Simulation summary

At the r2SCAN+rVV10 level, C4H4F3LiO6S (P2_1/c, no. 14) shows an elastic modulus c46 of -2.5 GPa.
According to r²SCAN, La4RhAgAu2 (R-3m, no. 166) has an elastic modulus c11 of 79.4 GPa, an elastic modulus c12 of 71.8 GPa, an elastic modulus c13 of 58.3 GPa, an elastic modulus c33 of 99.7 GPa, an elastic modulus c44 of 15.5 GPa and an elastic modulus c14 of 8.3 GPa.
According to r2SCAN+U, MnPtO4 (P2_1/c, no. 14) has an elastic modulus c44 of 161 GPa, an elastic modulus c55 of 118 GPa, an elastic modulus c66 of 206 GPa, an elastic modulus c15 of 40.9 GPa, an elastic modulus c25 of -16.2 GPa and an elastic modulus c35 of 48.9 GPa.
According to r²SCAN, Er2Ni2Al (Immm, no. 71) has an elastic modulus c11 of 170 GPa, an elastic modulus c12 of 70.6 GPa, an elastic modulus c13 of 85.6 GPa, an elastic modulus c22 of 178 GPa, an elastic modulus c23 of 58.2 GPa and an elastic modulus c33 of 147 GPa.